Calculated properties

With r²SCAN+rVV10, we obtain for a C atom (in C5HF6O2; bonded to 3 F and C; one of 2 alike) of reacted hexafluoroacetylacetone (enol) (split into C5HF6O2 (on In) and H (on O)) on surface-fluorinated bixbyite In$_2$O$_3$(111) (3.4 F_br/nm²) (surface coverage 0.56 nm⁻²) (remark: other products may be lower) a C-F bond length (min) of 1.33 Å, a largest bonded C–F distance of 1.35 Å, a bond length d(C-C) of 1.54 Å and a height above the topmost non-hydrogen atom of the adsorbate-free surface of 2.5 Å.